Simulation summary

Sn₂MnBaSe₄ (Cmcm, #63) | r2SCAN+rVV10 and PBEsol+U (remark: has imaginary modes) | electronic contribution to the dielectric constant 12.7 | n 3.56 | optical anisotropy Δn 0.222 | sub-bandgap reflectance 0.316 | electronic dipole polarizability 43.0 Å³ per formula unit | wavenumber of the highest-lying longitudinal polar phonon 241 cm^-1
TlCdN₃O₆ (R3, #146) | r2SCAN meta-GGA | frequency of the strongest Raman-active phonon 116 cm^-1 | integrated intensity of the strongest Raman line as a percentage of the total 22 | scattering efficiency of the strongest Raman line 360 ×10⁻⁹ per cm per sr | differential Raman cross section per unit volume summed over all lines 1600 ×10⁻⁹ per cm per sr | average electronic dielectric constant 3.29